formula  space group  case  method  remark  result
Ba4N2FBr  R-3m  -  HSE06  without LO-TO splitting  highest zone-center phonon 427 cm-1
NaLi2As  R3m  -  HSE06  -  calculated smallest direct gap 0.947 eV
AgSn4  Ccce  -  BEEF-vdW  -  formation energy 0.07 eV/atom
Sr3Hf2TiPt6  Cmmm  -  PET-OMat-S (machine-learned potential)  -  shear modulus (Hill average) 33.29 GPa; Young's modulus (Hill average) 88.96 GPa; highest zone-centre vibration of the computed cell 217.4 cm⁻¹; energy of mixing from SrHfPt2 and SrTiPt2 in the P4/mmm structure 4.894 meV/atom; Poisson's ratio (Hill average) 0.336; longitudinal speed of sound in a polycrystal 3.359 km/s
CsSnI3  I4/mcm  -  rSCAN  doubtful: it includes the strain energy of another functional's geometry  formation energy -1.17 eV/atom
Ge3Si  P3m1  -  Tersoff (force field)  -  volume 21.9 Å³/atom
LiScSTe  P3m1  -  r2SCAN  -  static dielectric constant 14.4
K2HgSiS3Se  Cm  -  PBEsol  -  electron effective mass 0.24 m_e
L12 CrNi3  -  uniaxial strain ∥ [001]: -1%  WC  -  density of states within about 0.2 eV of the Fermi level 1.171 states/eV per atom; mean Fermi velocity 2.066 10⁵ m/s; spin polarisation near the Fermi level 77.08 %; largest spin moment on one atom 2.273 μB
TiIrHgAl  F-43m  -  r2SCAN  -  density of states within about 0.2 eV of the Fermi level 0.478 states/eV per atom; mean Fermi velocity 2.580 10⁵ m/s
Pt6GaSb  Fm-3m  -  r2SCAN+SOC  -  volume 15.7 Å³/atom
W6MoSn  Pm-3  on the lattice of Nb6MoSn  PBEsol  doubtful  density of states within about 0.2 eV of the Fermi level 0.641 states/eV per atom